Computed values

Crystal  Symmetry  System  Functional  Remark  Result
SiGe  Pmma  -  LDA  -  volume 21.1 Å³ per atom
TaNbCo6  P4/mmm  -  PBEsol  -  formation energy -0.24 eV per atom
Sc3InN4  C2/m  -  LDA  -  calculated smallest direct gap 0.903 eV
body-centered cubic Nb  -  -  PBEsol  -  density of states within about 0.2 eV of the Fermi level 1.478 states/eV per atom; mean Fermi velocity 5.736 10⁵ m/s
ScIn2GaN4  P3m1  +1.2% biaxial strain in the (0001) plane  PBE  -  lattice constant a 3.518 Å; lattice constant c 11.10 Å; density 5.589 g/cm³; mean distance to the nearest neighbour 2.084 Å; shortest distance from N to its first shell of neighbours 1.957 Å; longest distance from N to its first shell of neighbours 2.212 Å
MgCdZn2O4  P3m1  +2% strain along [11-20], no Poisson relaxation  HSE06@PBE  -  calculated smallest direct gap 1.905 eV
TiIrO4  P2_1/c  -1.5% uniaxial deformation along [001]  PBEsol  -  calculated band gap 0.00 eV
TiMo3S4Se4  Pmm2  biaxial ε∥ = +3%, (010) plane  r2SCAN+rVV10  doubtful: the average over energy may be far from the value at the Fermi level itself, and can even change the other way  density of states within about 0.4 eV of the Fermi level 0.304 states/eV per atom